DFT results

1. GaRu3Ge2 (#194): DFT-PBEsol V/N 16 A^3/atom